Simulation summary

Formula  Symmetry  Case  Method  Remark  Result
Fe<sub>5</sub>Pt<sub>4</sub>Pd  P2/m, monoclinic  -  PBEsol+DMFT  -  maximum PM-phase persistent d-shell moment 2.746 μ_B; largest instantaneous d-electron local moment 2.916 μ_B
BaSrLa<sub>2</sub>Ni<sub>2</sub>O<sub>8</sub>  Amm2, orthorhombic  -  PBEsol+DMFT  -  maximum PM-phase persistent d-shell moment 0.955 μ_B; largest instantaneous d-electron local moment 1.468 μ_B; quasi-particle mass in units of the bare band mass 3.364
ZrMnGe  -  (001)-oriented film, film thickness ~14 Å, plane indexed on the ordered lattice  PBEsol+DMFT  -  maximum PM-phase persistent d-shell moment 1.128 μ_B; largest instantaneous d-electron local moment 2.235 μ_B; quasi-particle mass in units of the bare band mass 2.279
TiMnIr<sub>2</sub>Co<sub>2</sub>Al<sub>2</sub>  P-4m2, tetragonal  -  PBEsol+DMFT  -  maximum PM-phase persistent d-shell moment 3.526 μ_B; largest instantaneous d-electron local moment 3.693 μ_B
MnGaB  Cmmm, orthorhombic  (110) facet, 11.1-Å-thick slab  PBEsol+DMFT  -  maximum PM-phase persistent d-shell moment 2.454 μ_B; largest instantaneous d-electron local moment 2.901 μ_B
Ba<sub>2</sub>Nb<sub>5</sub>O<sub>9</sub>  P4/mmm, tetragonal  substitutional Hf on the Nb site (4-fold site), doped with 10% hafnium  PBEsol+DMFT  -  maximum PM-phase persistent d-shell moment 0.143 μ_B; largest instantaneous d-electron local moment 1.548 μ_B
Cs2NbCl4I2  I4/mmm  -  PBEsol+DMFT  -  maximum PM-phase persistent d-shell moment 0.954 μ_B; largest instantaneous d-electron local moment 1.646 μ_B
Ta<sub>2</sub>Nb<sub>5</sub>V<sub>5</sub>  P2/m, monoclinic  -  PBEsol+DMFT  -  maximum PM-phase persistent d-shell moment 0.618 μ_B; largest instantaneous d-electron local moment 1.993 μ_B; quasi-particle mass in units of the bare band mass 1.349
MnFe<sub>2</sub>Co<sub>3</sub>  P4/mmm, tetragonal  (110) facet, 8.0-Å-thick slab  PBEsol+DMFT  -  maximum PM-phase persistent d-shell moment 3.802 μ_B; largest instantaneous d-electron local moment 3.910 μ_B
O3-sodium titanium disulfide  -  -  PBEsol+DMFT  -  maximum PM-phase persistent d-shell moment 0.406 μ_B; largest instantaneous d-electron local moment 1.540 μ_B; quasi-particle mass in units of the bare band mass 1.449
TiCrIrZn  F-43m, cubic  (110) facet, 8.5-Å-thick slab  PBEsol+DMFT  -  maximum PM-phase persistent d-shell moment 3.956 μ_B; largest instantaneous d-electron local moment 4.104 μ_B
A15 Nb<sub>3</sub>Pt  -  substitutional Cu on the Pt site, substitution level 1/8  PBEsol+DMFT  -  maximum PM-phase persistent d-shell moment 0.141 μ_B; largest instantaneous d-electron local moment 1.742 μ_B
Lu<sub>3</sub>NiGa<sub>2</sub>Ge<sub>3</sub>  P-62m, hexagonal  -  PBEsol+DMFT  -  maximum PM-phase persistent d-shell moment 0.076 μ_B; largest instantaneous d-electron local moment 0.981 μ_B; quasi-particle mass in units of the bare band mass 1.069
Ni3Ge2  R-3m  -  PBEsol+DMFT  -  maximum PM-phase persistent d-shell moment 0.064 μ_B; largest instantaneous d-electron local moment 0.995 μ_B; quasi-particle mass in units of the bare band mass 1.283
VPd<sub>2</sub>NiGe<sub>2</sub>  P2<sub>1</sub>/m, monoclinic  -  PBEsol+DMFT  -  maximum PM-phase persistent d-shell moment 0.446 μ_B; largest instantaneous d-electron local moment 1.947 μ_B; quasi-particle mass in units of the bare band mass 1.349
RuPt<sub>3</sub>  -  (110)-oriented film, thickness ≈ 10 Å, indexed as {100} in the underlying cubic cell  PBEsol+DMFT  -  maximum PM-phase persistent d-shell moment 0.469 μ_B; largest instantaneous d-electron local moment 1.710 μ_B; quasi-particle mass in units of the bare band mass 1.153
Nb2S5  C2/c  -  PBEsol+DMFT  -  maximum PM-phase persistent d-shell moment 0.000 μ_B; largest instantaneous d-electron local moment 1.644 μ_B
A15 V3Pd  Pm-3n  -  PBEsol+DMFT  -  maximum PM-phase persistent d-shell moment 0.385 μ_B; largest instantaneous d-electron local moment 1.948 μ_B
Co<sub>3</sub>Al<sub>4</sub>  R-3m, rhombohedral  (10-11) facet, 3.4-Å-thick slab  PBEsol+DMFT  -  maximum PM-phase persistent d-shell moment 0.642 μ_B; largest instantaneous d-electron local moment 1.417 μ_B; quasi-particle mass in units of the bare band mass 2.338
beta-nickel diphosphate  -  neutral O vacancy defect (site 2 of 3), calculated in a cell of 33 atoms  PBEsol+DMFT  not the ground state  maximum PM-phase persistent d-shell moment 1.907 μ_B; largest instantaneous d-electron local moment 1.932 μ_B
Co<sub>4</sub>Sb<sub>4</sub>Te<sub>3</sub>S  P1, triclinic  -  PBEsol+DMFT  -  maximum PM-phase persistent d-shell moment 0.127 μ_B; largest instantaneous d-electron local moment 1.345 μ_B; quasi-particle mass in units of the bare band mass 1.257
Zr<sub>5</sub>FeSb<sub>3</sub>  P6<sub>3</sub>/mcm, hexagonal  substitutional Pb on the Sb site, substitution level 1/12  PBEsol+DMFT  doubtful: the cell may not be fully relaxed  maximum PM-phase persistent d-shell moment 0.998 μ_B
FeCo2Ga  Fm-3m  (110) surface, 4.0 Å film  PBEsol+DMFT  -  maximum PM-phase persistent d-shell moment 2.511 μ_B; largest instantaneous d-electron local moment 2.736 μ_B
BaCoSe<sub>2</sub>O<sub>8</sub>  R-3, rhombohedral  -  PBEsol+DMFT  -  maximum PM-phase persistent d-shell moment 2.863 μ_B; largest instantaneous d-electron local moment 2.891 μ_B